Simulation summary

rev-vdW-DF2 run on SiO2(101) (α-cristobalite, 4.9 single silanols/nm²), band of the Si-O stretch of OH bonded to Hf and Si (mixed with the motion of the slab's own bonds; one mode per cell) at the reacting site after the step O-H* + Hf(OMe)4 → O-Hf(OMe)3* + MeOH, 1.6 nm² cell (remark: such values missed their lab check in r2SCAN+rVV10; the product may have lower forms) finished: ν̃_harm = 822 cm-1
r²SCAN+rVV10 run on Si(111), with one OH on each top Si atom, band of the torsion of OH bonded to Si (mixed with the motion of the slab's own bonds; 6 modes per cell), 1.2 nm² cell (remark: an idealized termination) finished: intensity-weighted band center in the harmonic approximation = 315 cm-1, harmonic wavenumber ν̃ of the deuterated analogue (D instead of H) = 253 cm-1
r²SCAN+rVV10 run on β-Si3N4(0001) with 6.0 NH2 and 6.0 NH per nm², band of the rock of CH3 bonded to Si (mixed with the bend of NH bonded to two Si; the 3rd highest in wavenumber of 3 such; 2 modes per cell) at the reacting site after the step N-H* + SiMe3Cl → N-SiMe3* + HCl, 1.5 nm² cell (remark: such values missed their lab check in r2SCAN+rVV10; the product may have lower forms; less sure, as it couples to atoms that were held) finished: intensity-weighted band center in the harmonic approximation = 684 cm-1, harmonic wavenumber ν̃ of the deuterated analogue (D instead of H) = 542 cm-1